Computed values

crystal & symmetry & theory & result \\
\hline
SrMg₂As₂ & P3̄m1 & r2SCAN, without spin-orbit coupling, at 300 K & electron density-of-states effective mass 1.41 m0; density of states effective mass of holes mdh 1.55 m0 \\
Tl₂PbW₂O₈ & R3̄m & r2SCAN+rVV10 & electron density-of-states effective mass 4.28 m0; density of states effective mass of holes mdh 6.27 m0; smallest splitting between the lowest and next conduction bands near the conduction band minimum 0.40 eV; m*e along the lightest axis 1.11 m0; largest principal value of the conduction-band effective mass tensor 1.22 m0; energy separation between the CBM and the opposite-spin conduction band edge 0.00 eV \\
CdAl₄O₇ & C2/c & a calculation of effective masses (r2SCAN on HSE06's structure, without spin-orbit coupling) & electron density-of-states effective mass 0.42 m0; density of states effective mass of holes mdh 6.63 m0; average hole effective mass 2.20 m0; smallest splitting between the lowest and next conduction bands near the conduction band minimum 2.35 eV; m*e along the lightest axis 0.41 m0; largest principal value of the conduction-band effective mass tensor 0.45 m0 \\
Ca2SiS4 & Pnma & r²SCAN & electron density-of-states effective mass 2.14 m0; density of states effective mass of holes mdh 3.17 m0; smallest splitting between the lowest and next conduction bands near the conduction band minimum 0.00 eV; m*e along the lightest axis 0.71 m0; largest principal value of the conduction-band effective mass tensor 11.24 m0; energy separation between the CBM and the opposite-spin conduction band edge 0.00 eV \\
ordered Mg₀.₁₂₅Zn₀.₈₇₅O & P3m1 & r²SCAN & electron density-of-states effective mass 0.23 m0; density of states effective mass of holes mdh 3.23 m0; smallest splitting between the lowest and next conduction bands near the conduction band minimum 4.41 eV; m*e along the lightest axis 0.24 m0; largest principal value of the conduction-band effective mass tensor 0.24 m0; energy separation between the CBM and the opposite-spin conduction band edge 0.00 eV \\
SrTeS₃ & Pna2₁ & r2SCAN+rVV10, without spin-orbit coupling, at 300 K & electron density-of-states effective mass 0.82 m0; density of states effective mass of holes mdh 0.47 m0 \\
AlSiTe & R3̄m & r2SCAN, without spin-orbit coupling, at 300 K & electron density-of-states effective mass 2.46 m0; density of states effective mass of holes mdh 0.79 m0 \\
Ba3SiO5 & I4/mcm & r2SCAN+rVV10 & electron density-of-states effective mass 2.85 m0; density of states effective mass of holes mdh 6.45 m0; smallest splitting between the lowest and next conduction bands near the conduction band minimum 0.67 eV; m*e along the lightest axis 0.74 m0; largest principal value of the conduction-band effective mass tensor 5.60 m0; energy separation between the CBM and the opposite-spin conduction band edge 0.00 eV \\
ZrNbO₄F & P222₁ & r2SCAN+rVV10 & electron density-of-states effective mass 4.01 m0; density of states effective mass of holes mdh 2.77 m0; smallest splitting between the lowest and next conduction bands near the conduction band minimum 0.07 eV; m*e along the lightest axis 0.92 m0; largest principal value of the conduction-band effective mass tensor 45.28 m0; energy separation between the CBM and the opposite-spin conduction band edge 0.00 eV \\
ilmenite-type ZnSnO3 & R-3 & r2SCAN+rVV10 & electron density-of-states effective mass 0.23 m0; density of states effective mass of holes mdh 12.18 m0; smallest splitting between the lowest and next conduction bands near the conduction band minimum 3.95 eV; m*e along the lightest axis 0.23 m0; largest principal value of the conduction-band effective mass tensor 0.24 m0; energy separation between the CBM and the opposite-spin conduction band edge 0.00 eV \\
CaB2C6 & Fmm2 & r²SCAN & electron density-of-states effective mass 0.71 m0; density of states effective mass of holes mdh 1.32 m0; smallest splitting between the lowest and next conduction bands near the conduction band minimum 0.33 eV; m*e along the lightest axis 0.23 m0; largest principal value of the conduction-band effective mass tensor 1.12 m0; energy separation between the CBM and the opposite-spin conduction band edge 0.00 eV \\
normal spinel magnesium aluminate & - & r²SCAN & electron density-of-states effective mass 0.40 m0; density of states effective mass of holes mdh 16.23 m0; smallest splitting between the lowest and next conduction bands near the conduction band minimum 2.79 eV; m*e along the lightest axis 0.40 m0; largest principal value of the conduction-band effective mass tensor 0.40 m0; energy separation between the CBM and the opposite-spin conduction band edge 0.00 eV \\
TlBS₂ & R3̄m & r²SCAN & electron density-of-states effective mass 1.94 m0; density of states effective mass of holes mdh 6.76 m0; smallest splitting between the lowest and next conduction bands near the conduction band minimum 0.40 eV; m*e along the lightest axis 0.79 m0; largest principal value of the conduction-band effective mass tensor 1.58 m0; energy separation between the CBM and the opposite-spin conduction band edge 0.00 eV \\
AgGaSeS & Cc & r2SCAN+rVV10 & electron density-of-states effective mass 0.14 m0; density of states effective mass of holes mdh 0.81 m0; smallest splitting between the lowest and next conduction bands near the conduction band minimum 1.51 eV; m*e along the lightest axis 0.14 m0; largest principal value of the conduction-band effective mass tensor 0.16 m0; energy separation between the CBM and the opposite-spin conduction band edge 0.00 eV \\
NiVF₆ & R3̄ & r2SCAN+rVV10 & electron density-of-states effective mass 17.62 m0; density of states effective mass of holes mdh 15.02 m0; smallest splitting between the lowest and next conduction bands near the conduction band minimum 0.01 eV; m*e along the lightest axis 19.58 m0; largest principal value of the conduction-band effective mass tensor 21.73 m0; energy separation between the CBM and the opposite-spin conduction band edge 0.00 eV \\
KYSiS₄ & P2₁ & r²SCAN & electron density-of-states effective mass 2.44 m0; density of states effective mass of holes mdh 3.63 m0; smallest splitting between the lowest and next conduction bands near the conduction band minimum 0.35 eV; m*e along the lightest axis 0.93 m0; largest principal value of the conduction-band effective mass tensor 7.84 m0; energy separation between the CBM and the opposite-spin conduction band edge 0.00 eV \\